With DFT-r2SCAN, we obtain for an O atom (bonded to 1 In and 3 Zn; 3.08 Å from the defect) at interstitial H (charge +1; as a hydroxyl; nearest metals Zn at 2.4 Å, Ga at 2.5 Å, In at 2.6 Å, In at 2.7 Å and In at 2.7 Å) in amorphous indium gallium zinc oxide with an atomic ratio of In:Ga:Zn = 2:1:1 (remark: such values missed their lab check; a learned potential made the glass) a C_Q (e²qQ/h) of ¹⁷O of -2.80 MHz and a η$_Q$ of 0.68. With LAK on r2SCAN geometries, we obtain for an O atom (bonded to 1 In, 1 Ga and 1 Zn; 3.31 Å from the defect) at an O vacancy (charge 0; the missing O was bonded to 2 In, 1 Ga and 1 Zn; nearest metals Zn at 1.5 Å, In at 1.9 Å, Ga at 2.1 Å, In at 3.0 Å and Ga at 3.6 Å) in amorphous InGaZnO$_4$ generated with a cooling rate of 3 K/ps (remark: such values missed their lab check; a learned potential made the glass; includes a lasting rearrangement of the glass) a C_Q (e²qQ/h) of ¹⁷O of 4.17 MHz. With LAK on r2SCAN geometries, we obtain for an O atom (bonded to 2 Ga and 2 Zn at 1.90 to 2.12 Å) in amorphous indium gallium zinc oxide with an atomic ratio of In:Ga:Zn = 1:3:6 (non-defective cell, melt-quench realization 4) (remark: such values missed their lab check; a learned potential made the glass; the sign means little, as η is near 1) a C_Q (e²qQ/h) of ¹⁷O of 2.09 MHz. With LAK on r2SCAN geometries, we obtain for an O atom (bonded to 4 In at 2.05 to 2.34 Å) in In$_2$O$_3$ in the amorphous phase (non-defective cell, melt-quench realization 1) (remark: such values missed their lab check; a learned potential made the glass; the sign means little, as η is near 1) a C_Q (e²qQ/h) of ¹⁷O of -3.07 MHz. Calculations on an O atom (bonded to 3 In; 3.89 Å from the defect) at an O vacancy holding one H (charge -1; as H on metal; the missing O was bonded to 1 In, 1 Ga and 2 Zn; nearest metals Ga at 1.5 Å, In at 1.9 Å, Zn at 2.2 Å, In at 3.0 Å and In at 3.6 Å) in amorphous indium gallium zinc oxide with an atomic ratio of In:Ga:Zn = 2:1:2 with HSE06 on r2SCAN geometries (remark: such values missed their lab check; a learned potential made the glass; metals trap two of the electrons, and in HSE06 such forms are almost never as stable as charge +1) yield a C_Q (e²qQ/h) of ¹⁷O of 5.10 MHz. Calculations on an O atom (bonded to 3 In and 1 Zn; 3.91 Å from the defect) at interstitial H (charge -1; as H on metal; nearest metals Zn at 1.8 Å, In at 1.8 Å, Ga at 2.3 Å, Zn at 2.6 Å and In at 3.5 Å) in amorphous In-Ga-Zn oxide (In:Ga:Zn = 3:1:2) with LAK on r2SCAN geometries (remark: such values missed their lab check; a learned potential made the glass; usually not the lowest form at this charge) yield a C_Q (e²qQ/h) of ¹⁷O of 2.69 MHz. Calculations on an O atom (bonded to 2 In and 1 Ga at 1.83 to 2.18 Å) in amorphous In-Ga oxide (In:Ga = 3:1) (defect-free, quenched sample 3) with r2SCAN with semicore states (remark: such values missed their lab check; a learned potential made the glass) yield a C_Q (e²qQ/h) of ¹⁷O of 6.22 MHz. Calculations on an O atom (bonded to 1 In and 3 Zn; 3.91 Å from the defect) at interstitial H (charge +1; as a hydroxyl; nearest metals Zn at 2.5 Å, Zn at 2.5 Å, Zn at 2.5 Å, Zn at 2.6 Å and Zn at 2.7 Å) in amorphous oxide of In and Zn in the atomic ratio 1:5 with LAK on r2SCAN geometries (remark: such values missed their lab check; a learned potential made the glass) yield a C_Q (e²qQ/h) of ¹⁷O of 2.59 MHz. With r2SCAN with semicore states, we obtain for an O atom (bonded to 3 In and 1 Ga at 1.87 to 2.32 Å) in amorphous indium gallium zinc oxide with an atomic ratio of In:Ga:Zn = 3:1:1 (non-defective cell, melt-quench realization 2) (remark: such values missed their lab check; a learned potential made the glass) a C_Q (e²qQ/h) of ¹⁷O of 2.68 MHz. With DFT-r2SCAN, we obtain for an O atom (bonded to 2 In and 1 Ga; 3.91 Å from the defect) at interstitial H (charge -1; as a hydroxyl; nearest metals In at 2.6 Å, In at 2.6 Å, In at 2.7 Å, Ga at 2.8 Å and In at 2.8 Å) in amorphous indium gallium zinc oxide with an atomic ratio of In:Ga:Zn = 2:2:1 (remark: such values missed their lab check; a learned potential made the glass; it may ionize in a larger cell; metals trap two of the electrons, and in HSE06 such forms are almost never as stable as charge +1) a C_Q (e²qQ/h) of ¹⁷O of 2.82 MHz and a η$_Q$ of 0.36. Calculations on an O atom (bonded to 4 In; 3.65 Å from the defect) at an O vacancy (charge +2; the missing O was bonded to 4 In; nearest metals In at 2.2 Å, In at 2.4 Å, In at 2.4 Å, In at 2.4 Å and Zn at 3.6 Å) in amorphous In-Ga-Zn oxide (In:Ga:Zn = 5:1:3) with LAK on r2SCAN geometries (remark: such values missed their lab check; a learned potential made the glass) yield a C_Q (e²qQ/h) of ¹⁷O of -1.98 MHz. Calculations on an O atom (bonded to 3 Ga at 1.84 to 1.99 Å) in Ga$_2$O$_3$ in the amorphous phase (non-defective cell, melt-quench realization 3) with LAK on r2SCAN geometries (remark: such values missed their lab check; a learned potential made the glass) yield a C_Q (e²qQ/h) of ¹⁷O of 4.42 MHz. With HSE06 on r2SCAN geometries, we obtain for an O atom (bonded to 3 Ga and 1 Zn; 3.90 Å from the defect) at interstitial H (charge -1; as a hydroxyl; nearest metals Zn at 2.3 Å, Ga at 2.4 Å, Zn at 2.9 Å, In at 2.9 Å and Ga at 3.0 Å) in amorphous In-Ga-Zn oxide (In:Ga:Zn = 1:2:1) (remark: such values missed their lab check; a learned potential made the glass; metals trap two of the electrons, and in HSE06 such forms are almost never as stable as charge +1; includes a lasting rearrangement of the glass) a C_Q (e²qQ/h) of ¹⁷O of 2.32 MHz. Calculations on an O atom (bonded to 2 In and 1 Zn; to 2 In and 2 Zn without the defect; 1.87 Å from the defect) at interstitial H (charge -1; as a hydroxyl; nearest metals Zn at 2.3 Å, Zn at 2.4 Å, Zn at 2.8 Å, Zn at 2.8 Å and In at 2.8 Å) in amorphous indium gallium zinc oxide with an atomic ratio of In:Ga:Zn = 5:1:6 with LAK on r2SCAN geometries (remark: such values missed their lab check; a learned potential made the glass; it may ionize in a larger cell; metals trap two of the electrons, and in HSE06 such forms are almost never as stable as charge +1; includes a lasting rearrangement of the glass; the sign means little, as η is near 1) yield a C_Q (e²qQ/h) of ¹⁷O of -3.73 MHz. With r2SCAN with semicore states, we obtain for an O atom (bonded to 4 In at 2.10 to 2.26 Å) in amorphous indium gallium zinc oxide with an atomic ratio of In:Ga:Zn = 3:2:1 (non-defective cell, melt-quench realization 2) (remark: such values missed their lab check; a learned potential made the glass) a C_Q (e²qQ/h) of ¹⁷O of 2.67 MHz. With LAK on r2SCAN geometries, we obtain for an O atom (bonded to 2 In and 1 Ga; 3.78 Å from the defect) at interstitial H (charge -1; as H on metal; nearest metals In at 1.8 Å, In at 1.9 Å, Zn at 2.2 Å, Zn at 2.9 Å and Zn at 3.2 Å) in amorphous In-Ga-Zn oxide (In:Ga:Zn = 1:1:2) (remark: such values missed their lab check; a learned potential made the glass; usually not the lowest form at this charge; includes a lasting rearrangement of the glass) a C_Q (e²qQ/h) of ¹⁷O of 3.74 MHz.